First-principles data

Compound  System  Functional  Remark  Result
Σ3 (111)[1-10] symmetric tilt grain boundary in bcc Mo  0 K tensile test along the boundary normal without Poisson contraction, 30-site bicrystal, smallest width 4.5 Å, boundary separation 14 Å, cutoff energy 520 eV, strain referenced to the pristine bicrystal length, tensile positive  DFT-PBEsol  -  normal stress (at 0% strain) -0.6 GPa; normal stress (at 3% strain) 9.4 GPa; normal stress (at 6% strain) 17.3 GPa; normal stress (at 9% strain) 23.7 GPa; normal stress (at 12% strain) 28.9 GPa; normal stress (at 15% strain) 33.1 GPa
substitutional Ga at the Σ5(210)[001] symmetric tilt grain boundary in fcc Al  1 Ga/(0.18 nm² GB), tension ⊥ GB, T = 0 K, fixed lateral cell, 32-site bicrystal, min. width 4.0 Å, GB–GB distance 15 Å, ε vs. clean bicrystal length, tension > 0  DFT-PBEsol  -  normal stress (at 0% strain) 0.6 GPa; normal stress (at 3% strain) 3.4 GPa; normal stress (at 6% strain) 5.6 GPa; normal stress (at 9% strain) 7.4 GPa; normal stress (at 12% strain) 8.2 GPa; normal stress (at 15% strain) 8.8 GPa
substitutional Bi at the Σ5(210)[001] symmetric tilt grain boundary in fcc Cu  1 Bi/(0.14 nm² GB), tension ⊥ GB, T = 0 K, fixed lateral cell, 30-site bicrystal, min. width 3.6 Å, GB–GB distance 12 Å, ε vs. clean bicrystal length, tension > 0  DFT-PBEsol  not fully relaxed  normal stress (at 21.75% strain) 8.6 GPa; normal stress (at 22.5% strain) 8.5 GPa; normal stress (at 24% strain) 7.3 GPa
bcc W Σ9(114)[1$\bar{1}$0] STGB (interstitial P at the boundary)  1 P/(0.21 nm² GB), tension ⊥ GB, T = 0 K, fixed lateral cell, 34-site bicrystal, min. width 4.5 Å, GB–GB distance 13 Å, ε vs. clean bicrystal length, tension > 0  DFT-r2SCAN  -  normal stress (at 0% strain) -15.1 GPa; normal stress (at 3% strain) -1.1 GPa; normal stress (at 6% strain) 10.2 GPa; normal stress (at 9% strain) 18.7 GPa; normal stress (at 12% strain) 26.0 GPa; normal stress (at 13.5% strain) 28.7 GPa